PbSe₂ (lead diselenide) (space group I4/mcm, tetragonal), manganese substitutional on lead, on 1 of 8 sublattice sites by BLYP (remark: doubtful: it includes the strain energy of another functional's geometry) → ΔE_sub 0.91 eV
lanthanum iridium phosphide La₃Ir₄P₄ (space group Immm, orthorhombic), gold substitutional on iridium (4-fold site), on 1 of 12 sublattice sites by r²SCAN → ΔE_sub 1.59 eV
In (indium) (space group I4/mmm, tetragonal), substitutional bismuth atom, on 1 of 32 sublattice sites by r2SCAN+SOC (remark: doubtful: it includes the strain energy of another functional's geometry) → ΔE_sub 0.22 eV
lanthanum iron aluminum silicide La₃FeAl₃Si₂ (space group P31m, trigonal), arsenic substitutional on silicon, on 1 of 6 sublattice sites by HSE (remark: doubtful: it includes the strain energy of another functional's geometry) → ΔE_sub -1.52 eV
Cs-Rb-Ag-Bi compound CsRb₂Ag₃Bi₂ (space group R3̄m, rhombohedral), platinum substitutional on silver, on 1 of 12 sublattice sites by optB86b-vdW (remark: doubtful: it includes the strain energy of another functional's geometry) → ΔE_sub 0.55 eV
Ta-Ni compound Ta₃Ni (space group Pm3̄n, cubic), hafnium substitutional on tantalum, on 1 of 24 sublattice sites by GGA-PBEsol → ΔE_sub -0.07 eV
Ni-Al compound Ni₅Al₃ (space group Cmmm, orthorhombic), iron substitutional on aluminum (next to 4 Al and 8 Ni), on 1 of 12 sublattice sites by HSE (remark: doubtful: it includes the strain energy of another functional's geometry) → ΔE_sub 1.38 eV
barium copper oxide Ba₂CuO₃ (space group Immm, orthorhombic), antimony substitutional on copper, on 1 of 5 sublattice sites by r2SCAN+D4 → ΔE_sub -0.62 eV
Pt-Al compound Pt₃Al (space group Pm3̄m, cubic), indium substitutional on platinum, on 1 of 24 sublattice sites by GGA-PBEsol → ΔE_sub -0.15 eV
Hf3ZrC2N2 (space group R3m), Si substituting for C (next to 3 Hf and 3 Zr), 1 in 8 by SevenNet-l3i5 (machine-learned potential) → ΔE_sub 2.90 eV
Hf-Ta-Nb compound HfTaNb (space group P3m1, trigonal), zirconium substitutional on niobium, on 1 of 9 sublattice sites by GGA-PBEsol → ΔE_sub 0.24 eV
cobalt aluminum silicide Co₂AlSi₂ (space group P3̄m1, trigonal), arsenic substitutional on cobalt, on 1 of 12 sublattice sites by GGA-PBEsol → ΔE_sub 3.87 eV